- exchange reaction RuCl4(g) + Al(C2H5)3(g) → Ru(C2H5)Cl3(g) + Al(C2H5)2Cl(g): r²SCAN-D4//ωB97X-D3(BJ) (remark: not checked against measurements; a ground state's spin is unsure) reaction enthalpy at 298 K -155.4 kJ/mol